Computed values

r²SCAN+rVV10 predicts that a gain peak (mostly the symmetric C-H stretch of CH3 bonded to N) in the infrared difference spectrum (after less before, reacting groups only, field normal to the surface, 20 cm-1 line width) of the step SiMe3(NMe2) → SiMe3* + NMe2* on Si(100)-p(2×2) (clean, buckled dimers) (1.2 nm² cell) (remark: not checked against measurements; this method's intensities are noisy on Si and Ge, and weak ones by twofold or more; the product may have lower forms) has an infrared intensity per cell of a single line as high as the gain peak of 24 km/mol.

r²SCAN+rVV10 gives a gain peak (mostly the Mo-N stretch of N bonded to C and Mo) in the infrared difference spectrum (after less before, reacting groups only, field normal to the surface, 20 cm-1 line width) of the step O-H* + Mo(NtBu)2(NMe2)2 → O-Mo(NtBu)2(NMe2)* + HNMe2 on OH-terminated α-cristobalite SiO2(101) with 4.9 single Si-OH groups per nm² (1.6 nm² cell) (remark: not checked against measurements; the product may have lower forms) an infrared intensity per cell of a single line as high as the gain peak of 4.7 km/mol.